r2SCAN meta-GGA run on Be2C9Sc2Ta6 (space group R-3m) finished: formation energy per atom = -0.64 eV/atom
r2SCAN meta-GGA run on NaEuW2O6 (space group Fm-3m) finished: formation energy per atom = -2.44 eV/atom
r2SCAN meta-GGA run on GdLaPtTe3 (space group Cmcm) finished: formation energy per atom = -1.43 eV/atom
r2SCAN+rVV10 run on GdRbS2 (space group R-3m) finished: formation energy per atom = -2.14 eV/atom
DFT (PBE) run on LaTa2 (space group Fd-3m) finished: formation energy per atom = 0.35 eV/atom
r2SCAN0 run on KPF6 (space group Fm-3m) finished: formation energy per atom = -3.10 eV/atom; vs experiment: KPF6 (phase not stated): formation enthalpy = -2337 kJ/mol
DFT (PBE) run on Li2Sc3Pd3 (space group P4mm) finished: formation energy per atom = -0.62 eV/atom
r2SCAN meta-GGA run on F6InKTl2 (space group P2_1/c) finished: formation energy per atom = -2.54 eV/atom
r2SCAN+rVV10 run on NaLiGeS3 (space group Cc) finished: formation energy per atom = -1.01 eV/atom
r2SCAN+rVV10 run on Cd2In2S5 (space group R3m), NM calculation finished: formation energy per atom = -0.71 eV/atom
HSE06 hybrid DFT run on AuBa2Bi2Li (space group P-6m2) finished: formation energy per atom = -0.95 eV/atom
r2SCAN meta-GGA run on CuNaO4Ra2 (space group I4/mmm) finished: formation energy per atom = -1.89 eV/atom
r2SCAN meta-GGA run on AgF6Tl (space group P-1) finished: formation energy per atom = -1.55 eV/atom
r2SCAN meta-GGA run on Cl3CuRb (space group Pbcn) finished: formation energy per atom = -1.38 eV/atom
r2SCAN meta-GGA run on GaBO3 (space group P6322) finished: formation energy per atom = -2.26 eV/atom
r2SCAN+rVV10 run on MnNb2S4 (space group C2) finished: formation energy per atom = -1.13 eV/atom
r2SCAN+U run on F5FePd (space group P-1) finished: formation energy per atom = -2.08 eV/atom
r2SCAN meta-GGA run on C4K2N4Ni2Pb (space group Fmm2) finished: formation energy per atom = -0.13 eV/atom
r2SCAN meta-GGA run on AsNaZn (space group P-6m2) finished: formation energy per atom = -0.50 eV/atom
DFT (PBE) run on perovskite-type BEuRh3 finished: formation energy per atom = -0.51 eV/atom
r2SCAN+rVV10 run on O7V3 (space group P2_1/m) finished: formation energy per atom = -2.53 eV/atom; vs experiment: O7V3 (C2/c): formation enthalpy = -2327.9 kJ/mol (298 K)
r2SCAN+D4 run on CuSTeY (space group Pnma) finished: formation energy per atom = -1.34 eV/atom
r2SCAN+U run on CoO4V (space group Cc), NM calculation finished: formation energy per atom = -1.78 eV/atom
r2SCAN+rVV10 run on NaMn2AsTe (space group I4mm) finished: formation energy per atom = -0.62 eV/atom